compound, symmetry, case, method, remark, top zone-centre optical mode [cm⁻¹]
HfS, P63/mmc, in the unit cell of TiS, PET-OMat-S (machine-learned potential), without LO-TO splitting, 450